Ag2ZnCd [I-4m2]; MACE-MPA-0 (machine-learned potential); elastic constant C44 28.16 GPa; Poisson's ratio (Hill average) 0.399